Calculated properties

Within r2SCAN, against HSE06's band edges, substitutional Al on the Si site in tetragonal ordered Ge0.5Si0.5S2 in No. 82 is found to have a donor level below the CBM of 2.88 eV, an acceptor ionisation energy (EA − EV) of 0.86 eV and a deepest defect energy level (above the VBM or below the CBM, whichever is closer) of 0.86 eV.
The (001) surface of SrSiO3 in P-1 was studied in r2SCAN+rVV10, where its semilocal electron affinity χ = E_vac − EC equals 0.89 eV and its IE (semilocal DFT) equals 6.01 eV.